## L10 PtPd (P4/mmm, #123)
TPSS results
ρλ figure of merit for basal-plane transport: 4.162 10⁻¹⁶ Ω m²
ρλ figure of merit for c-axis transport: 4.460 10⁻¹⁶ Ω m²